First-principles data

rev-vdW-DF2 gives Cp-to-CHCHCHCHCH conversion on Ir(100) (both species adsorbed) (remark: this method missed its lab check) an energy barrier for the surface reaction from the adsorbed initial state of 0.94 eV.

RPBE//rev-vdW-DF2 predicts that *RhCl(CO)2 → *RhCl(CO) + *CO on Rh(211) (CO precoverage 7.5 nm⁻²) (surface cell area 1.07 nm²) (remark: the saddle has no imaginary mode on a rigid slab; the saddle is mainly another motion than the bond's breaking) has an energy barrier for the surface reaction from the adsorbed initial state of 0.17 eV and a transition-state destabilisation relative to the clean surface, both energies referenced to the gas (positive = less stable) of 1.95 eV.

RPBE//rev-vdW-DF2 predicts that the reaction Si3H8* → SiH3SiH2SiH2* + H* on Ni/Si-terminated NiSi(111) precovered with 1.9 Me-amd per nm² (1.54 nm² cell, Me-amd: N,N'-dimethylacetamidinate) (remark: the layer rearranges into a higher form than its reference, and a lower one may exist; an adsorbed state may be short-lived; it may split as it lands; the search may have missed a lower arrangement of the layer; the saddle is mainly another motion than the bond's breaking; a reactant or product has no intact minimum; the reactant is unbound in this method, so this means little) has an energy barrier for the surface reaction from the adsorbed initial state of 0.33 eV.

rev-vdW-DF2 predicts that the bond-breaking step HCHO* → HCO* + hydrogen adatom on molybdenum (110) with a preadsorbed CH2CHCH2 density of 2.7 nm⁻² (surface cell area 1.12 nm²) (remark: this method missed its lab check on clean surfaces' barriers) has an energy barrier for the surface reaction from the adsorbed initial state of 0.46 eV, an activation energy of the reverse reaction from the separately adsorbed products of 1.08 eV and a transition-state destabilisation relative to the clean surface, both energies referenced to the gas (positive = less stable) of 0.24 eV.

rev-vdW-DF2 gives N2H4* dissociation to 2 NH2* on Ru(10-15) pre-covered with 8.9 O atoms/nm² (surface cell area 1.35 nm²) (remark: this method missed its lab check on clean surfaces' barriers; the layer rearranges into a higher form than its reference, and a lower one may exist; the search may have missed a lower arrangement of the layer) an energy barrier for the surface reaction from the adsorbed initial state of 0.92 eV, an activation energy of the reverse reaction from the separately adsorbed products of 2.17 eV and a transition-state destabilisation relative to the clean surface, both energies referenced to the gas (positive = less stable) of 0.48 eV.

r2SCAN+rVV10//rev-vdW-DF2 predicts that the reaction RuCl2(CO)3* → RuCl2(CO)2* + CO* on Al-terminated RuAl(100) precovered with 1.9 CH3CH(CH2)CH3 per nm² (1.07 nm² cell) (remark: the same calculation in rev-vdW-DF2 missed its lab check on clean surfaces' barriers; it may split as it lands) has an energy barrier for the surface reaction from the adsorbed initial state of 0.72 eV.

optB88-vdW//rev-vdW-DF2 gives the reaction CH2OH* → HCHO* + H* on Al-terminated NiAl(100) (remark: the same calculation in rev-vdW-DF2 missed its lab check) an energy barrier for the surface reaction from the adsorbed initial state of 0.44 eV.

r2SCAN+rVV10//rev-vdW-DF2 predicts that the reaction Al(CH3CH(CH2)CH3)(iPr-amd)* → Al(CH3CH(CH2)CH3)* + iPr-amd* on Al-terminated Ni2Al3(10-11) (iPr-amd: N,N'-diisopropylacetamidinate) (remark: the same calculation in rev-vdW-DF2 missed its lab check) has an energy barrier for the surface reaction from the adsorbed initial state of 1.29 eV.